DFT results

Q: What does r²SCAN+rVV10 + harmonic transition-state theory on rescaled rev-vdW-DF2 geometries and vibrations give for F penetration into stepped Ir(211) (5.5 fluorine adatoms per square nanometer (4 per cell), all left on the surface but the most weakly bound, which moves from its best surface site to its best buried site no deeper than 2.15 Å) (remark: not checked against measurements; the saddle leads to a state with a displaced host atom)?
A: The log10 of the rate constant in s⁻¹ (200 °C) is -40.3, the log10 of the rate constant in s⁻¹ (300 °C) is -31.1 and the log10 of the rate constant in s⁻¹ (400 °C) is -24.7.

Task: estimate the DFT-r2SCAN result for a N-on-O substitution in α-Al2O3 in R-3c, no. 167 (net magnetization 0 μB (q = +3), 1 μB (q = +2)) (remark: it has rearranged away from the named sites; one charge would lose its carrier to a band; from an extrapolated curve; such barriers missed their lab check, and real ones can be far lower).
Answer: classical capture barrier from the configuration-coordinate curves (electron capture at charge +3) 0.40 eV

Task: estimate the PBEsol on HSE06 geometries result for Pd on Si's site in beta-Si3N4 in P63/m (charge 0, spin 1, about C1 symmetry, nucleus: N with 2 Si at 1.69 Å and 1 Pd at 1.95 Å, 1.95 Å from the atom with the most spin) (remark: the ground state is unsure).
Answer: isotropic ¹⁴N hyperfine coupling a 3.60 MHz, axial ¹⁴N hyperfine coupling b (A∥ = a + 2b) 4.24 MHz and net spin on the atom (in its Voronoi cell) 0.168 electrons

Task: estimate the PBEsol on rescaled r²SCAN geometries result for a substrate-free layer, 1.62 nm thick, parallel to the (10-10) plane of NbSi2 in P6_222, no. 180 (23-layer slab, Si-terminated on both sides, outermost Si–Si interlayer spacing 0.66 Å before relaxation, transport along [1-210] at 300 K) (remark: not checked against measurements).
Answer: ballistic conductance per width 4.82 G₀/nm, ballistic conductance per cross-sectional area 0.232 ×10¹⁵ S/m², ratio to the bulk's ballistic conductance per area 0.644 and ratio to the bulk's conductivity (at the same constant relaxation time) 0.370